[DD-PBE0 on HSE06 geometries] h-BN in P63/mmc, N on B's site next to a vacancy of B, at the measured lattice, charge -2, spin 1/2, about C1 symmetry, nucleus: N with 3 B at 1.43 to 1.46 Å, 2.85 Å from the atom with the most spin: isotropic part of the nitrogen-14 hyperfine tensor = 0.74 MHz, ¹⁴N anisotropic hyperfine constant b (A∥ = a + 2b) = 1.68 MHz, e²Qq/h (¹⁴N) = 0.23 MHz, spin density integrated over the atom's Voronoi cell = 0.030 electrons
[PBEsol on HSE06 geometries] 2H-aluminium nitride, complex formed by Y at the Al position and an Al monovacancy, charge -1, spin 1, about Cs symmetry, nucleus: N with 4 Al at 1.88 to 1.89 Å, 2.89 Å from the atom with the most spin, mean of 2 alike: isotropic part of the nitrogen-14 hyperfine tensor = 1.17 MHz, ¹⁴N anisotropic hyperfine constant b (A∥ = a + 2b) = 1.10 MHz, e²Qq/h (¹⁴N) = -0.04 MHz, spin density integrated over the atom's Voronoi cell = 0.039 electrons
[DD-PBE0 on HSE06 geometries] alpha-gallium mononitride, complex formed by Ca at the Ga position and F at the N position, charge 0, spin 1/2, about C1 symmetry, nucleus: N with 4 Ga at 1.93 to 1.95 Å, 4.84 Å from the atom with the most spin (remark: this charge is never the stable one): isotropic part of the nitrogen-14 hyperfine tensor = 4.93 MHz, ¹⁴N anisotropic hyperfine constant b (A∥ = a + 2b) = 0.50 MHz, e²Qq/h (¹⁴N) = -0.18 MHz, spin density integrated over the atom's Voronoi cell = 0.010 electrons
[r²SCAN on HSE06 geometries] β-Si3N4 in P63/m, Hg on Si's site, charge -3, spin 1/2, about Cs symmetry, nucleus: N with 3 Si at 1.74 to 1.79 Å, 2.61 Å from the atom with the most spin (remark: this charge is never the stable one; in a test radical the isotropic part was over 25% off the all-electron value): isotropic part of the nitrogen-14 hyperfine tensor = 11.2 MHz, ¹⁴N anisotropic hyperfine constant b (A∥ = a + 2b) = 4.74 MHz
[r²SCAN on HSE06 geometries] theta-Al2O3 in C2/m, Mg on Al's site next to N on O's site, charge +1, spin 1/2, on the O site with 3 Al at a mean 1.83 Å and the Al site with 6 O at a mean 1.93 Å, about C1 symmetry, nucleus: N with 1 O at 1.38 Å and 2 Al at 1.91 to 2.10 Å, part of the defect and with the most spin (remark: in a test radical the isotropic part was over 25% off the all-electron value): isotropic part of the nitrogen-14 hyperfine tensor = 52.5 MHz, ¹⁴N anisotropic hyperfine constant b (A∥ = a + 2b) = 38.2 MHz
[r²SCAN on HSE06 geometries] α-germanium, N-vacancy complex, at the measured lattice, charge 0, spin 1/2, about Cs symmetry, nucleus: N with 3 Ge at 1.94 to 1.95 Å, part of the defect, 4.35 Å from the atom with the most spin (remark: probably depends on the cell's size; sensitive to the k-mesh; in a test radical the isotropic part was over 25% off the all-electron value): isotropic part of the nitrogen-14 hyperfine tensor = 0.17 MHz, ¹⁴N anisotropic hyperfine constant b (A∥ = a + 2b) = 0.13 MHz
[DD-PBE0 on HSE06 geometries] hafnium zirconate (HfZrO4) in Pc, complex formed by Al at the Hf position and N at the O position, polar orthorhombic phase, Hf and Zr in alternate (001) planes, charge +3, spin 1/2, on the O site with 2 Hf and 1 Zr at a mean 2.11 Å, about C1 symmetry, nucleus: N with 2 O at 1.32 to 1.34 Å and 1 Al at 1.94 Å, part of the defect and with the most spin: isotropic part of the nitrogen-14 hyperfine tensor = 40.7 MHz, ¹⁴N anisotropic hyperfine constant b (A∥ = a + 2b) = 34.7 MHz, e²Qq/h (¹⁴N) = 4.80 MHz, spin density integrated over the atom's Voronoi cell = 0.568 electrons
[HSE06] magnesium monoxide (MgO) in Fm-3m, complex formed by N at the O position and Na at the Mg position, charge +1, spin 1/2, about Cs symmetry, nucleus: N with 1 O at 1.46 Å, 4 Mg at 1.96 to 2.38 Å and 1 Na at 2.70 Å, part of the defect and with the most spin (remark: this charge is never the stable one): isotropic part of the nitrogen-14 hyperfine tensor = 21.9 MHz, ¹⁴N anisotropic hyperfine constant b (A∥ = a + 2b) = 38.5 MHz, e²Qq/h (¹⁴N) = -9.10 MHz, η = 0.47, spin density integrated over the atom's Voronoi cell = 0.738 electrons, site-projected net spin of s character (PAW sphere) = 0.018 electrons
[DD-PBE0 on HSE06 geometries] disilicon dinitride oxide (Si2N2O) in Cmc21, complex formed by B at the Si position and B at the Si position, charge -1, spin 1/2, about C1 symmetry, nucleus: N with 2 B at 1.68 to 1.69 Å and 1 Si at 1.79 Å, with the most spin: isotropic part of the nitrogen-14 hyperfine tensor = 37.2 MHz, ¹⁴N anisotropic hyperfine constant b (A∥ = a + 2b) = 41.4 MHz, e²Qq/h (¹⁴N) = 4.14 MHz, spin density integrated over the atom's Voronoi cell = 0.876 electrons
[DD-PBE0 on HSE06 geometries] 4H-SiC in P63mc, Mg on Si's site next to N on C's site, 4H polytype, charge 0, spin 1/2, on the hexagonal site of C and the quasi-cubic site of Si, about C1 symmetry, nucleus: N with 3 Si at 1.82 to 1.83 Å and 1 Mg at 2.07 Å, part of the defect, 3.48 Å from the atom with the most spin: isotropic part of the nitrogen-14 hyperfine tensor = 0.00 MHz, ¹⁴N anisotropic hyperfine constant b (A∥ = a + 2b) = 0.55 MHz, e²Qq/h (¹⁴N) = -2.18 MHz, spin density integrated over the atom's Voronoi cell = 0.007 electrons
[HSE06] bixbyite indium sesquioxide in Ia-3, complex formed by N at the O position and an In monovacancy, charge +1, spin 1/2, on the In site with 6 O at a mean 2.19 Å, about C1 symmetry, nucleus: N with 2 O at 1.36 to 1.37 Å, part of the defect and with the most spin (remark: this charge is never the stable one): isotropic part of the nitrogen-14 hyperfine tensor = 46.9 MHz, ¹⁴N anisotropic hyperfine constant b (A∥ = a + 2b) = 43.2 MHz, e²Qq/h (¹⁴N) = 5.12 MHz, η = 0.42, spin density integrated over the atom's Voronoi cell = 0.711 electrons, site-projected net spin of s character (PAW sphere) = 0.025 electrons
[PBEsol on HSE06 geometries] monoclinic zirconium oxide in P21/c, complex formed by Ga at the Zr position and N at the O position, charge +1, spin 1/2, on the O site with 3 Zr at a mean 2.09 Å, about C1 symmetry, nucleus: N with 1 O at 1.38 Å, 1 Ga at 1.93 Å and 2 Zr at 2.23 to 2.95 Å, part of the defect and with the most spin (remark: this charge is never the stable one): isotropic part of the nitrogen-14 hyperfine tensor = 22.3 MHz, ¹⁴N anisotropic hyperfine constant b (A∥ = a + 2b) = 36.8 MHz, e²Qq/h (¹⁴N) = -5.06 MHz, spin density integrated over the atom's Voronoi cell = 0.713 electrons